Computed values

InGa₄AlSb₆ (space group #6), neutral missing Ga atom (VGa) (site 3 of 4), 24-atom cell, from the pure elements by DFT-HSE06 (remark: doubtful: it includes the strain energy of another functional's geometry) => formation energy 2.98 eV